Calculated properties

1. NbMoS3 (P21/m), +0.75% shear strain between [001] and [010]: r2SCAN density of states N(E) averaged over approximately E<sub>F</sub> ± 0.2 eV 0.325 states/eV per atom, total energy per atom referenced to zero strain 0.180 meV/atom, shear stress σ<sub>s</sub> 0.439 GPa
2. Fe2CoPt5Ni2 (P4mm), +1% biaxial strain in the (100) plane, other dimensions held: PBE density of states N(E) averaged over approximately E<sub>F</sub> ± 0.2 eV 1.097 states/eV per atom, spin polarisation in the vicinity of the Fermi level -53.16 %, largest single-site spin moment (m<sub>max</sub>) 3.000 μ_B, total energy per atom referenced to zero strain 3.895 meV/atom, mean biaxial stress (tension positive) 4.611 GPa
3. ZrRuC (P-62m), +2.4% biaxial strain in the (11-20) plane, other dimensions held: PBEsol density of states N(E) averaged over approximately E<sub>F</sub> ± 0.2 eV 0.502 states/eV per atom
4. Ni4Mg3Si3 (Pm), on the lattice of Ni4Cd3Si3: PBEsol density of states N(E) averaged over approximately E<sub>F</sub> ± 0.2 eV 0.283 states/eV per atom
5. WS2, sheet: r2SCAN density of states N(E) averaged over approximately E<sub>F</sub> ± 0.2 eV 0.352 states/eV per atom, average in-plane Young's modulus of the sheet 110.2 N/m
6. Zr<sub>2</sub>Mo<sub>2</sub>Si<sub>3</sub>Ge (Pm): r2SCAN+SOC density of states N(E) averaged over approximately E<sub>F</sub> ± 0.2 eV 0.663 states/eV per atom
7. CuAl2 (I4/mmm), +2.4% biaxial strain in the (001) plane, other dimensions held: rev-vdW-DF2 density of states N(E) averaged over approximately E<sub>F</sub> ± 0.2 eV 0.363 states/eV per atom, average electron speed at the Fermi level 11.36 10⁵ m/s
8. zinc cadmium silicide ZnCdSi (Fmmm): AM05 density of states N(E) averaged over approximately E<sub>F</sub> ± 0.2 eV 0.424 states/eV per atom